Simulation summary

According to r2SCAN meta-GGA, YPd [Cmcm] (remark: not checked against measurements) has a total Fermi surface area, summed over both spins of 24.5 Å⁻², an average Fermi velocity of 5.78 ×10⁵ m/s and a g(E$_{F}$), electronic density of states per atom at the Fermi level of 0.633 states/(eV atom).

At the r²SCAN + SOC level, MgIn [P4/mmm] (remark: not checked against measurements) shows a total Fermi surface area, summed over both spins of 37.3 Å⁻², an average Fermi velocity of 15.1 ×10⁵ m/s and a g(E$_{F}$), electronic density of states per atom at the Fermi level of 0.365 states/(eV atom).

According to GGA-PBEsol, CaNi$_{2}$Ge$_{2}$ [I4/mmm] (remark: not checked against measurements) has a total Fermi surface area, summed over both spins of 31.8 Å⁻², an average Fermi velocity of 5.52 ×10⁵ m/s and a g(E$_{F}$), electronic density of states per atom at the Fermi level of 0.602 states/(eV atom).

According to RPBE, rock-salt NbC [Fm-3m] (remark: not checked against measurements) has a total Fermi surface area, summed over both spins of 42.1 Å⁻², an average Fermi velocity of 8.04 ×10⁵ m/s and a g(E$_{F}$), electronic density of states per atom at the Fermi level of 0.374 states/(eV atom).

At the r²SCAN + SOC level, L12 ScIr$_{3}$ [Pm-3m] (remark: not checked against measurements) shows a total Fermi surface area, summed over both spins of 43.8 Å⁻², an average Fermi velocity of 4.40 ×10⁵ m/s and a g(E$_{F}$), electronic density of states per atom at the Fermi level of 1.17 states/(eV atom).

At the LAK level, CaCu$_{2}$Ge$_{2}$ [I4/mmm] (remark: not checked against measurements) shows a total Fermi surface area, summed over both spins of 24.3 Å⁻², an average Fermi velocity of 9.13 ×10⁵ m/s and a g(E$_{F}$), electronic density of states per atom at the Fermi level of 0.290 states/(eV atom).

According to LAK, fluorite-type PtGa$_{2}$ (remark: not checked against measurements) has a total Fermi surface area, summed over both spins of 37.4 Å⁻², an average Fermi velocity of 12.1 ×10⁵ m/s and a g(E$_{F}$), electronic density of states per atom at the Fermi level of 0.350 states/(eV atom).

According to GGA-PBEsol, cubic Laves phase Al2Lu [Fd-3m] (remark: not checked against measurements) has a total Fermi surface area, summed over both spins of 22.0 Å⁻², an average Fermi velocity of 4.96 ×10⁵ m/s and a g(E$_{F}$), electronic density of states per atom at the Fermi level of 0.642 states/(eV atom).